Formula	Space group	Case	Functional	Remark	Substitution energy [eV]
Al3Pt2	P-3m1	germanium atom occupying an aluminum lattice site (11-fold site), 1 out of 18	PBEsol	-	1.18
alpha-silver gallium oxide	R-3m	nitrogen atom occupying an oxygen lattice site, 1 out of 14	r²SCAN	-	4.54
2H-molybdenum diselenide	-	antimony atom occupying a molybdenum lattice site, biaxial ε∥ = +3% on (0001), doping level 1/8	PET-OMat-S+D3(BJ) (machine-learned potential)	-	3.95
Al5Cu4Fe	P4/mmm	nickel atom occupying an iron lattice site, 1 out of 4	PET-OMat-S (machine-learned potential)	-	-0.32
ordered Ge0.5Si0.5C	P-4m2	indium atom occupying a germanium lattice site, 1 out of 8	PBE	-	2.66
MgSc2Se4	I41/amd	Cu substituting for Mg, 1 in 4	LDA	-	2.42
MoWS3Te	P-6m2	arsenic atom occupying a sulfur lattice site (site 1 of 3), 1 out of 18	PET-OMat-S (machine-learned potential)	doubtful: it includes the strain energy of another functional's geometry	1.50
cubic niobium carbide	-	tantalum atom occupying a niobium lattice site, 1 out of 16	PET-OMat-S (machine-learned potential)	-	-0.29
carbon	-	substitutional nitrogen atom in a sheet, 1 out of 32	PET-OMat-S (machine-learned potential)	-	0.25
PtTi2Ba4O10	Cmce	vanadium atom occupying a titanium lattice site, 1 out of 4	r²SCAN	doubtful: it includes the strain energy of another functional's geometry	2.07
NiCo2RuSi8	P4/mmm	copper atom occupying a cobalt lattice site, 1 out of 4	LDA	doubtful: it includes the strain energy of another functional's geometry	1.66
C15 ZrZn2	Fd-3m	In substituting for Zn, 1 in 16	r²SCAN	-	0.06
GdYSb2	R-3m	Zr substituting for Gd, 1 in 7	PET-OMat-S (machine-learned potential)	-	1.17
Cu3HgC	R-3m	In substituting for Hg, 1 in 7	PET-OMAD-S (machine-learned potential)	-	0.13
PbAl2GeI2	-	tin atom occupying a germanium lattice site in a sheet, 1 out of 4	PBE	doubtful	0.06
palladium	-	substitutional silver atom, 1 out of 27	PBEsol	doubtful: it includes the strain energy of another functional's geometry	0.01